Simulation summary

Sr3VO6 in No. 36
functional: derived from displacements and Berry phases for the dielectric response (r2SCAN)
average polar-mode frequency ⟨ω⟩: 151 cm-1